DFT results

When InP(110) on top of Cu3VS4(110) is calculated with r2SCAN+rVV10, the work of separation is 0.83 J/m², the shortest distance across is 2.19 Å and the interface dipole is -0.62 eV.
We ran r2SCAN+rVV10 on Ta2C(10-10) on top of SrTe(100) (remark: this method failed a lab check: work of separation) and found that its work of separation is 1.83 J/m².